Calculated properties

a mean-field microkinetic model on RPBE//rev-vdW-DF2 (worse than guessing on published processes) run on thermal atomic layer deposition of Ru on Ru(0001) using Ru(CH2CHCHCH2)(CO)3, O2 and CH3OH, pulsed in that order, doses: 10 Pa for 2 s then 100 Pa for 10 s then 100 Pa for 10 s, with 5 s purges (remark: this model missed its lab check; the precursor already loosens a ligand as it lands; the model has no sink for the precursor's carbon, so any that stays limits growth; no sign that the precursor is stable) finished: top of the ALD temperature window over a 50 to 400 °C sweep = 400 °C
a mean-field microkinetic model on r2SCAN+rVV10//rev-vdW-DF2 (worse than guessing on published processes) run on thermal ALD of Ir on Ir(111) using IrCl(CO)3 and H2O, doses: 10 Pa for 2 s then 100 Pa for 10 s, with 5 s purges (remark: this model missed its lab check; the model has no sink for the precursor's carbon, so any that stays limits growth; no sign that the precursor is stable; near this end, growth that counts as self-limited may still rise with the dose) finished: top of the ALD temperature window over a 50 to 400 °C sweep = 300 °C